Calculations on a T-phase (P42/nmc) HfO₂ (112) film with 8 layers of metal ions and vacuum on both sides (indexed with a = 3.6 Å, b = 3.6 Å, c = 5.2 Å, (2×1) surface cell, unpassivated) with one-shot HSE06 on r2SCAN+rVV10 orbitals and geometries (remark: this method missed its lab check; it may have no barrier to the lower form; only metastable; the k-mesh can miss a band edge) yield an ionisation energy (from the bulk band edge, mean of both faces) of 7.97 eV.

With one-shot HSE06 on r2SCAN+rVV10 orbitals and geometries, we obtain for a slab model of the orthorhombic Pca21 Hf₀.₅Zr₀.₅O₂ (011) surface (free-standing, 8 cation layers) (polar axis c, Hf and Zr in alternate planes, at +3% biaxial strain, with 1 × (OH⁻ added on the positive face and H⁺ added on the negative face) per 40 Å² cell) (remark: not checked against measurements; sensitive to the arrangement of H; the k-mesh can miss a band edge) an ionisation energy (polarization's positive face) of 7.86 eV, an ionisation energy (polarization's negative face) of 6.09 eV, an electron affinity (polarization's positive face) of 3.09 eV, an electron affinity (polarization's negative face) of 1.32 eV and a theoretical band gap (counting any surface states) of 4.8 eV.

With r2SCAN+rVV10, we obtain for a slab model of the orthorhombic Pca21 ZrO₂ (111) surface (free-standing, 5 cation layers) (polarization axis c, +3% applied biaxial strain, 1 OH⁻ bound to the positively poled surface and as many H⁺ to the negatively poled one per 49 Å² cell) (remark: not checked against measurements; sensitive to the arrangement of H; the k-mesh can miss a band edge) an ionisation energy (polarization's positive face) of 6.85 eV, an ionisation energy (polarization's negative face) of 6.05 eV, an electron affinity (polarization's positive face) of 2.70 eV, an electron affinity (polarization's negative face) of 1.90 eV and a theoretical band gap (counting any surface states) of 4.2 eV.